Calculated properties

crystal  symmetry  system  functional  remark  result  measured
Pd5Ag2As  I4/mmm  -1.5% biaxial strain in the (110) plane  r2SCAN  -  density of states within about 0.2 eV of the Fermi level 0.458 states/eV per atom; energy relative to the unstrained cell 1.435 meV/atom; mean in-plane stress, positive in tension -0.907 GPa  -
Ba2WO5  Pnma  +1.5% shear strain between [001] and [100]  PBEsol  -  hole mass (harmonic mean over directions) 4.609 m_e; energy relative to the unstrained cell 0.536 meV/atom; shear stress 0.749 GPa  -
Ca$_2$SiS$_4$  P2$_1$/m  cell parameters taken from Sr$_2$SiS$_4$  GLLB-SC  doubtful  hole mass (harmonic mean over directions) 1.021 m_e  -
SiN$_2$  Pa$\bar{3}$  -2.4% isotropic strain within the (001) plane  GFN1-xTB (tight binding)  doubtful  mean electron mass 1.78 m_e  -
Mn$_2$SeTe  Pmmn  +2% isotropic strain within the (001) plane  PET-OMat-S (machine-learned potential)  not the ground state  volume 22.4 Å³/atom  -
epsilon-TeI$_4$  -  -  HSEsol  doubtful: the step to a band edge, which was taken from another method's bands, may not hold here  calculated band gap 2.47 eV  -
InYAl  P$\bar{6}$2m  -  PBEsol  -  density of states within about 0.2 eV of the Fermi level 0.665 states/eV per atom  -
CaCuAuSn$_2$  P1  -  r2SCAN  -  volume 22.8 Å³/atom  -
Sc$_2$IrNi$_2$Pt  C2/c  -  BEEF-vdW  doubtful: it includes the strain energy of another functional's geometry  energy relative to the C2/m order 11.73 meV/atom  -
Bi2O3  P-421c  +0.5% uniaxial strain along [110]  HSE06  -  lattice constant a 7.907 Å; lattice constant c 5.663 Å; density 8.742 g/cm³; mean distance to the nearest neighbour 2.102 Å; shortest distance from O to its first shell of neighbours 2.098 Å; longest distance from O to its first shell of neighbours 2.370 Å  unstrained Bi2O3 (β, P-421c): a = 7.741, c = 5.634 Å (metastable phase), density 9.17 g/cm³ (metastable phase)
Pb₂FeMoO₆  #123  -  PBEsol  -  volume 12.3 Å³/atom  -
V$_2$CrRu$_9$  P4/mmm  -  MACE-MPA-0 (machine-learned potential)  -  volume 13.7 Å³/atom  -
Rh$_3$Ru$_5$  I$\bar{4}$m2  -  BEEF-vdW  -  density of states within about 0.2 eV of the Fermi level 1.111 states/eV per atom  -
Zn$_3$Hg$_2$S$_4$Te  Imm2  -  PBEsol  -  density of states within about 0.2 eV of the Fermi level 0.038 states/eV per atom  -
CaAg$_6$Ga$_2$  P4/mmm  -  PBEsol  -  bulk modulus 89 GPa  -
SnZnTe2  P63mc  -  HSE06  -  mean electron mass 0.28 m_e  -
InAlPAs  Pmm2  -  MACE-MPA-0 (machine-learned potential)  -  volume 24.9 Å³/atom  -
ScAl$_2$CNO  R$\bar{3}$m  -  LDA  doubtful: it includes the strain energy of another functional's geometry  energy of formation -1.93 eV/atom  -
C$_4$H$_{12}$Cl$_2$CoN$_{20}$  P4nc  external pressure of 16 GPa  TASK  -  net moment 0.03 μB/atom  -
Cr$_2$S$_3$Se  P3m1  +0.5% isotropic strain within the (0001) plane  rev-vdW-DF2  -  energy relative to the unstrained cell 0.557 meV/atom; mean in-plane stress, positive in tension 1.168 GPa  -
BaEuAg$_2$Cu$_2$Ge$_4$  C222  -  PBEsol  -  energy of formation -0.38 eV/atom  -
Hg$_3$Bi$_3$Te$_5$Se  Cm  -  LDA  -  density of states within about 0.4 eV of the Fermi level 0.344 states/eV per atom  -
LiNbO3-type ZnSnO$_3$  R3c  -0.75% isotropic strain within the (11$\bar{2}$0) plane  r2SCAN  -  hole mass (harmonic mean over directions) 2.407 m_e; energy relative to the unstrained cell 1.354 meV/atom; mean in-plane stress, positive in tension -2.377 GPa  -
Ca$_2$In$_3$MnS$_8$  R$\bar{3}$m  -  SevenNet-l3i5 (machine-learned potential)  -  lowest optical phonon at the zone centre (negative if imaginary) 47.37 cm⁻¹  -